First-principles data

r2SCAN predicts that orthorhombic Ba3MgO4 [Cmmm, orthorhombic] has an electron effective mass of 0.57 electron masses.